According to r2SCAN on HSE06 geometries, Os substituting for Al (Os_Al) in alpha-Al₂O₃ (charge +1, spin 1, about C1 symmetry, nucleus: Al with 6 O at 1.85 to 1.97 Å, 3.3 Å from the atom with the most spin) (remark: not fully relaxed) has a ²⁷Al quadrupolar coupling constant of -1.33 MHz and a spin density integrated over the atom's Voronoi cell of 0.006 electrons. At the PBEsol on HSE06 geometries level, vanadium (V, which isn't a vacancy) on Al's site in wurtzite AlN (P63mc) (charge -1, spin 3/2, about C1 symmetry, nucleus: Al with 4 N at 1.86 to 1.91 Å, 3.03 Å from the atom with the most spin) (remark: the sign means little, as η is near 1) shows a ²⁷Al quadrupolar coupling constant of -1.27 MHz.